* wurtzite GaN, defect pair of an O atom occupying a N lattice site and a vacant Ga site, charge +1, spin 3/2, about Cs symmetry, nucleus: Ga with 4 N at 1.93 to 1.94 Å, 1.93 Å from the atom with the most spin, mean of 2 alike, the lower in isotropic coupling's size of 2 such: r²SCAN on HSE06 geometries (remark: a state with opposed spins is lower; the ground state is unsure) e²qQ/h for ⁶⁹Ga 9.77 MHz, integrated spin magnetization in the atom's Voronoi volume -0.006 electrons
* beta-Ga2O3 (C2/m), defect pair of a F atom occupying an O lattice site and a vacant Ga site, charge +1, spin 3/2, on the Ga site with 4 O at a mean 1.84 Å and the O site with 3 Ga at a mean 1.91 Å, about Cs symmetry, nucleus: Ga with 6 O at 1.91 to 2.06 Å, 3.42 Å from the atom with the most spin, mean of 2 alike: HSE06 hybrid DFT (remark: the ground state is unsure; the sign means little, as η is near 1) e²qQ/h for ⁶⁹Ga 10.8 MHz, η_EFG 0.94
* InGaZnO4 (P2/m), Sn on In's site next to a vacancy of In, Ga and Zn ordered in rows, charge -1, spin 1/2, on the In site with 6 O at a mean 2.19 Å and the In site with 6 O at a mean 2.19 Å, about C1 symmetry, nucleus: Ga with 5 O at 1.87 to 2.16 Å, 4.8 Å from the atom with the most spin: PBEsol on HSE06 geometries e²qQ/h for ⁶⁹Ga 7.25 MHz, integrated spin magnetization in the atom's Voronoi volume 0.000 electrons